Computed values

Task: estimate the rev-vdW-DF2 result for PbCdSe$_2$ (Cm, No. 8).
Answer: DOS within ~0.2 eV of E$_F$ 0.098 states/eV per atom

Q: What does PBE give for titanium monosilicide (Cmmm, No. 65) (+3% biaxial strain in the (001) plane)?
A: The DOS within ~0.2 eV of E$_F$ is 0.646 states/eV per atom and the mean in-plane normal stress in the tension-positive convention is 5.179 GPa.

Task: estimate the PBE result for Hf$_2$ZrTiSi$_4$ (Pm, No. 6) (-0.8% biaxial strain in the (010) plane).
Answer: DOS within ~0.2 eV of E$_F$ 0.253 states/eV per atom, energy relative to the unstrained structure 1.885 meV atom⁻¹ and mean in-plane normal stress in the tension-positive convention -2.282 GPa

Q: What does r²SCAN give for Pb5C3Ge2 (R3m)?
A: The DOS within ~0.2 eV of E$_F$ is 0.230 states/eV per atom.

Task: estimate the PBE result for ZrTaSi$_2$ (Pmmm, No. 47).
Answer: DOS within ~0.2 eV of E$_F$ 0.528 states/eV per atom

Task: estimate the rev-vdW-DF2 result for ZnCu$_2$SnO$_4$ (P4mm, No. 99) (at 4.5 GPa).
Answer: DOS within ~0.2 eV of E$_F$ 0.321 states/eV per atom

Q: What does PBEsol give for CoAgCu$_6$ (P4/mmm, No. 123) (-1% biaxial strain in the (001) plane) (remark: doubtful)?
A: The DOS within ~0.2 eV of E$_F$ is 0.607 states/eV per atom and the spin polarisation of the electronic states near the Fermi level is -60.20 %.

Q: What does BLYP give for HfNb$_4$C$_2$N$_3$ (R3m, No. 160) (at 8 GPa)?
A: The DOS within ~0.2 eV of E$_F$ is 0.326 states/eV per atom.

Q: What does revPBE give for HfLiTeSe (R3m) (at 8 GPa)?
A: The DOS within ~0.2 eV of E$_F$ is 0.374 states/eV per atom and the average Fermi velocity is 5.575 10⁵ m/s.

Task: estimate the r²SCAN+rVV10 result for titanium(IV) sulfide (P$\bar{3}$m1, No. 164) (-2.4% biaxial strain in the (0001) plane).
Answer: DOS within ~0.2 eV of E$_F$ 0.101 states/eV per atom, energy relative to the unstrained structure 13.83 meV atom⁻¹ and mean in-plane normal stress in the tension-positive convention -4.570 GPa

Task: estimate the LDA result for RuFe$_6$ (C2/m, No. 12).
Answer: DOS within ~0.2 eV of E$_F$ 1.033 states/eV per atom, spin polarisation of the electronic states near the Fermi level 21.64 % and highest spin moment of any atom 2.284 Bohr magnetons

Q: What does r²SCAN give for SrCaRu$_2$O$_6$ (Imm2, No. 44) (+1.5% uniaxial strain along [100])?
A: The DOS within ~0.2 eV of E$_F$ is 0.282 states/eV per atom, the spin polarisation of the electronic states near the Fermi level is -99.89 %, the highest spin moment of any atom is 1.438 Bohr magnetons, the energy relative to the unstrained structure is 1.533 meV atom⁻¹ and the uniaxial tensile stress (negative in compression) is 3.004 GPa.

Task: estimate the PW91 result for TaWN$_2$ (P$\bar{3}$m1, No. 164).
Answer: DOS within ~0.2 eV of E$_F$ 0.409 states/eV per atom and average Fermi velocity 6.020 10⁵ m/s

Q: What does r²SCAN give for FeVN2 (R-3m)?
A: The DOS within ~0.2 eV of E$_F$ is 0.820 states/eV per atom and the average Fermi velocity is 2.533 10⁵ m/s.

Task: estimate the PBE result for a free-standing 2D crystal of MoReS$_4$.
Answer: DOS within ~0.2 eV of E$_F$ 0.491 states/eV per atom

Task: estimate the PW91 result for Mo6CoIr (Pm-3) (-0.75% biaxial strain in the (111) plane).
Answer: DOS within ~0.2 eV of E$_F$ 1.246 states/eV per atom, spin polarisation of the electronic states near the Fermi level -10.66 % and highest spin moment of any atom 1.093 Bohr magnetons

Task: estimate the LDA (VWN) result for SnSeTe (P3m1).
Answer: DOS within ~0.2 eV of E$_F$ 0.562 states/eV per atom and average Fermi velocity 7.367 10⁵ m/s

Q: What does r²SCAN give for diindium selenide (I4/mmm, No. 139) (remark: doubtful: it relaxed to a cell whose proportions differ from the given one's by over 8%)?
A: The DOS within ~0.2 eV of E$_F$ is 0.276 states/eV per atom and the average Fermi velocity is 5.143 10⁵ m/s.

Task: estimate the PBEsol result for T-lanthanum copper oxide (I4/mmm, No. 139) (+1% uniaxial strain along [001]).
Answer: DOS within ~0.2 eV of E$_F$ 0.157 states/eV per atom, energy relative to the unstrained structure 0.745 meV atom⁻¹ and uniaxial tensile stress (negative in compression) 2.031 GPa

Q: What does PBE give for BeSiN2 (P-6m2)?
A: The DOS within ~0.2 eV of E$_F$ is 0.109 states/eV per atom.

Q: What does r²SCAN give for MnNiSe2 (R-3m)?
A: The DOS within ~0.2 eV of E$_F$ is 0.760 states/eV per atom, the average Fermi velocity is 4.058 10⁵ m/s, the spin polarisation of the electronic states near the Fermi level is -42.29 % and the highest spin moment of any atom is 4.192 Bohr magnetons.

Q: What does PBE give for Ni$_2$InGe (Fm$\bar{3}$m, No. 225)?
A: The DOS within ~0.2 eV of E$_F$ is 0.393 states/eV per atom and the average Fermi velocity is 6.113 10⁵ m/s.

Q: What does PBE give for TiMoAl$_4$ (F222, No. 22)?
A: The DOS within ~0.2 eV of E$_F$ is 0.941 states/eV per atom, the spin polarisation of the electronic states near the Fermi level is 4.47 % and the highest spin moment of any atom is 0.426 Bohr magnetons.

Q: What does rSCAN give for ruthenium monoaluminide (P$\bar{6}$m2, No. 187) (on the lattice of RuIr)?
A: The DOS within ~0.2 eV of E$_F$ is 0.805 states/eV per atom.

Task: estimate the PBE result for NbV$_2$In (Ama2, No. 40) (+0.75% biaxial strain in the (001) plane).
Answer: DOS within ~0.2 eV of E$_F$ 1.364 states/eV per atom, energy relative to the unstrained structure 1.348 meV atom⁻¹ and mean in-plane normal stress in the tension-positive convention 1.456 GPa

Q: What does PBE give for cubic Laves phase MgZn$_2$ (-3% biaxial strain in the (001) plane)?
A: The DOS within ~0.2 eV of E$_F$ is 0.246 states/eV per atom and the mean in-plane normal stress in the tension-positive convention is -4.776 GPa.

Q: What does r²SCAN give for W$_3$Mo$_3$PtAg (Pmmm, No. 47)?
A: The DOS within ~0.2 eV of E$_F$ is 0.622 states/eV per atom, the G$_{Hill}$ is 111.9 GPa, the aggregate Young's modulus Y (VRH) is 295.5 GPa, the ν (Hill average) is 0.321, the longitudinal wave velocity of the polycrystalline aggregate is 5.286 km/s and the aggregate shear-wave velocity V$_S$ is 2.715 km/s.

Q: What does r²SCAN give for vanadium(IV) oxide (Fm$\bar{3}$m, No. 225) (at 6 GPa)?
A: The DOS within ~0.2 eV of E$_F$ is 0.588 states/eV per atom, the average Fermi velocity is 1.533 10⁵ m/s, the spin polarisation of the electronic states near the Fermi level is 100 % and the highest spin moment of any atom is 1.169 Bohr magnetons.

Task: estimate the r²SCAN result for MnSnTe$_3$ (R3, No. 146).
Answer: DOS within ~0.2 eV of E$_F$ 0.469 states/eV per atom, spin polarisation of the electronic states near the Fermi level 20.24 % and highest spin moment of any atom 4.074 Bohr magnetons

Q: What does r²SCAN give for InBAsSb (Pmm2, No. 25)?
A: The DOS within ~0.2 eV of E$_F$ is 0.448 states/eV per atom and the average Fermi velocity is 6.979 10⁵ m/s.

Q: What does PBE give for NbZrTi$_2$Si$_4$ (Pmmm, No. 47) (+2.4% uniaxial strain along [001], other dimensions held)?
A: The DOS within ~0.2 eV of E$_F$ is 0.535 states/eV per atom.

Q: What does SCAN give for TaTi$_3$Si$_4$ (Pmmm, No. 47)?
A: The DOS within ~0.2 eV of E$_F$ is 0.523 states/eV per atom.